Simulation summary

Formula; Symmetry; Case; Method; Remark; Result
MgBe2Te3; Cc; -; DFT-HSE06; -; "a 7.219 angstrom; b 12.61 angstrom; unit-cell edge length c 7.151 angstrom; density ρ 4.575 g cm⁻³; average nearest-neighbour interatomic distance 2.494 angstrom; conventional unit cell angle β 108.6 °"
hexagonal Ca2NCl; P63/mmc; (11-20) face, 7.2 Å slab; DFT-HSE06; -; computed minimum direct energy gap 2.148 eV
tetragonal CrRu5Si4; P4/mmm; (101) face, 8.5 Å slab; DFT-PBEsol; "not the ground state; doubtful"; DOS spin polarization near EF 10.56 %
delafossite ScCuO2; R-3m; substitutional calcium impurity at the scandium site, on 1 of 7 sublattice sites; MACE-MPA-0 (machine-learned potential); -; substitution energy E_sub 2.3 eV
antifluorite Li2S; Fm-3m; (110) face, 10.1 Å slab; DFT-r2SCAN; -; "average nearest-neighbour interatomic distance 2.410 angstrom; film thickness (nucleus to nucleus) 7.941 angstrom; shortest interatomic contact 2.378 angstrom"
cubic Ca3Ir4Sn4; I-43m; -; DFT-PBEsol; -; lowest Γ-point phonon frequency excluding acoustic modes (imaginary reported as negative) 52.53 cm^-1
trigonal La2PbI2; P-3m1; neutral iodine vacancy, 35-atom cell, μi = μi(pure element); SevenNet-l3i5+D3(BJ) (machine-learned potential); -; defect formation enthalpy ΔHf 3.2 eV
cubic CaLaCd2; Fm-3m; substitutional scandium impurity at the calcium site, 25% Sc-doped; AM05; -; electronic density of states near the Fermi level (within about 0.4 eV) 0.801 states/eV per atom
CsCaP; P4/nmm; Sc substituting for Ca, 1 in 8; vdW-DF3-opt2; -; substitution energy E_sub 0.6 eV
monoclinic Ca2Ir2InSn3; Cm; neutral calcium vacancy (next to 3 In, 3 Ir and 7 Sn), simulation box of 32 atoms; DFT-r2SCAN; -; electronic density of states near the Fermi level (within about 0.4 eV) 0.414 states/eV per atom
monoclinic ordered Cd0.8Hg0.2S0.6Te0.4; Cm; substitutional bismuth impurity at the tellurium site (next to 2 Cd and 2 Hg), on 1 of 6 sublattice sites; mBEEF; doubtful: it includes the strain energy of another functional's geometry; substitution energy E_sub 1.5 eV
orthorhombic AuAg; Pmma; (001) face, 10.0 Å slab; r²SCAN+SOC; doubtful; workfunction 4.9 eV
rhombohedral BaRhF6; R-3m; substitutional oxygen impurity at the fluorine site, 5.56% O-doped; DFT-r2SCAN; -; "a 7.486 angstrom; unit-cell edge length c 7.221 angstrom; mean dopant–nearest-neighbour distance 1.736 angstrom; change in cell volume per atom 0.652 %"
orthorhombic AuCu5Zn2; Pbam; neutral copper vacancy (site 2 of 3), 32-atom cell, μi = μi(pure element); PET-OMat-S (machine-learned potential); -; defect formation enthalpy ΔHf 0.8 eV
tetragonal ordered Sc0.5Al0.5N; P4/nmm; (101) face, 11.5 Å slab; HSEsol; -; computed E_gap 0.9 eV
monoclinic ordered Cd0.75Mg0.25S; Cm; -; PBE0; -; computed E_gap 3.2 eV
Zr3CoBi; P21/m; (100) surface, 13.5 Å film; MS-B86bl; -; electronic density of states near the Fermi level (within about 0.2 eV) 0.943 states/eV per atom
monoclinic ordered Sn0.1875Ge0.1875Si0.625; Cm; neutral tin interstitial, simulation box of 32 atoms; PBEsol0; -; "computed maximum bandgap in the neighbourhood of the Fermi energy 0.716 eV; computed HOMO-LUMO energy gap ΔEHL 0.716 eV"
orthorhombic Sr3In2Sn2; Immm; -; PET-MAD-S 1.6 (machine-learned potential); -; E_form -0.7 eV/atom
CaMg2Pd9; P4/mmm; Zn substituting for Mg, 1 in 4; DFT-PBEsol; -; substitution energy E_sub 0.7 eV
trigonal LaPbSbO6; P312; -; r²SCAN+rVV10; doubtful: it includes the strain energy of another functional's geometry; E_form -2.1 eV/atom
monoclinic CoPtSe4; P2/m; 2D form, 2 layers thick; DFT-HSE06; -; computed E_gap 0.0 eV
rhombohedral Mo3Te4; R-3; substitutional chlorine impurity at the tellurium site (3-fold site), on 1 of 16 sublattice sites; DFT-HSE06; doubtful: it includes the strain energy of another functional's geometry; substitution energy E_sub -0.9 eV
rhombohedral ordered In0.2Ga0.8P0.4Sb0.6; R3m; -; MACE-MPA-0 (machine-learned potential); -; "elastic constant C44 23.77 GPa; Poisson's ratio (Voigt–Reuss–Hill average) 0.292; HV (empirical estimate) 3.984 GPa; longitudinal wave velocity of the polycrystalline aggregate 4.238 km/s; transverse wave speed cT in a polycrystalline solid 2.298 km/s; θD from the mean sound velocity 253.6 K"
tetragonal NbPdGa; I4mm; -; DFT-HSE06; -; computed E_gap 0.0 eV
tetragonal ordered ZnSe0.5Te0.5; I-42d; (110) face, 18.6 Å slab; r²SCAN+rVV10; -; surface energy σ 0.5 J/m2
monoclinic TiMo6Co; C2/m; neutral molybdenum vacancy (next to 1 Co, 10 Mo and 3 Ti), 24-atom cell, μi = μi(pure element); r²SCAN+rVV10; doubtful: it includes the strain energy of another functional's geometry; defect formation enthalpy ΔHf 3.6 eV
CaTiF6; Fm-3m; (001) surface, 8.2 Å film; HISS; -; conduction band minimum below the vacuum level 3.9 eV
tetragonal Ag3SiTe4; I-42m; substitutional arsenic impurity at the silicon site, on 1 of 5 sublattice sites; DFT-r2SCAN; -; electronic density of states near the Fermi level (within about 0.4 eV) 0.484 states/eV per atom
Au2SnSb2; R-3m; -; DFT-r2SCAN; -; electronic density of states near the Fermi level (within about 0.4 eV) 0.466 states/eV per atom
hexagonal Hf4SiN3; P63/mmc; -; r²SCAN+SOC; doubtful: the k-mesh, or the interpolation on it, may be too coarse; electronic density of states near the Fermi level (within about 0.4 eV) 0.355 states/eV per atom
Co4Ni3Pd; P-6m2; -; DFT-PBEsol; -; "density ρ 9.806 g cm⁻³; average nearest-neighbour interatomic distance 2.452 angstrom; a 4.997 angstrom; unit-cell edge length c 4.058 angstrom; average distance d_avg from Ni to the 12 nearest atoms 2.489 angstrom; average distance d_avg from Pd to the 12 nearest atoms 2.511 angstrom"